Computed values

When a vacancy–vacancy defect pair (V_O–V_O) in C-type yttria (charge +1, spin 1/2, about C2 symmetry, nucleus: Y with 4 O at 2.23 to 2.24 Å, with the most spin) is calculated with HSE06 (remark: hardly checked against measurements for such a metal; the orbital term is left out, and may be large; the isotropic part lacks core polarization), the isotropic part of the ⁸⁹Y hyperfine tensor is 16.9 MHz and the ⁸⁹Y uniaxial hyperfine constant (A∥ − a_iso)/2 is -6.27 MHz.